Simulation summary

We ran HSE06 ΔSCF on r2SCAN+rVV10 geometries on a surface O atom (bonded to Si, and to Ta of the adsorbate; 0.3 Å below the adsorbate-free surface's top heavy atom) beside the adsorbed product of the step Ta-O-H* + HfCl4 → Ta-O-HfCl3* + HCl (earlier: TaCl5 binds at O-H and loses Cl as HCl, then H2O replaces the grafted group's Cl with OH, releasing HCl (four times)) on α-cristobalite SiO2(101) surface with 4.9 single silanol groups per nm² (surface coverage 0.61 nm⁻²) (remark: its lab check passed, but had no case like this; the product may have lower forms) and found that its BE(O 1s) relative to E_vac of the surface prior to adsorption (single-line experimental calibration) is 537.28 eV and its O 1s core-level shift with respect to the substrate line is -0.67 eV.